{"compound": "adsorbate-free Ag (111) facet", "system": "surface Ag atom (bonded to H and 9 Ag; 0.1 Å above the adsorbate-free surface's top heavy atom; one of 3 alike) beside the adsorbed product of the step H2O → OH* + H* (H2O dissociates at a bond to H), adsorbed at an areal density of 0.87/nm²", "method": "r2SCAN+rVV10", "remark": "the product may have lower forms", "silver–hydrogen bond length [Å]": 1.92, "shortest Ag–Ag bond [Å]": 2.85, "longest Ag–Ag bond [Å]": 2.94}